DFT results

With PBEsol, we obtain for Ag1 Bi1 Sn1 (Fddd) a DOS near EF (about ±0.4 eV) of 0.414 states/eV per atom.